crystal & case & functional & remark & thermodynamically stable charge state across the entire band gap of Si [e] \\
\hline
interstitial H near the interface of Si3N4 on Si(001) & 0.2 Å into the Si from interface 2, bonded to 1 N at charge +1, bonded to 1 Si at charge -1 & HSE06 hybrid DFT & one site in one model; shallow levels aren't counted; its depth differs with its charge & 1 \\
Si dangling bond (backed by two N and one O) with added NH2 near the interface of Si4O5N2 on Si(001) & at a depth of 1.9 Å in amorphous Si4O5N2 from interface 1 & HISS & one site in one model; shallow levels aren't counted; a lower structure may be missing & 0.00 \\